Computed values

Task: estimate the PBEsol result for intermetallic NiPd2Cu in #123.
Answer: compression modulus 196 GPa

Task: estimate the HSE06 result for Rb2 S4 Sb1 Y1 in #166.
Answer: computed band gap Eg 1.63 eV